DFT results

| crystal | space group | case | theory | result |
|---|---|---|---|---|
| La2ScRh4Ge3 | C222 | Sb substituting for Ge (8-fold site), 1 in 9 | r2SCAN | density of states N(E) averaged over approximately E_F ± 0.4 eV 0.549 states/eV per atom |
| TiAg4Te4 | I-42m | Sb_Ti, sublattice concentration 1/4 | GAM | ΔE_sub 1.8 eV |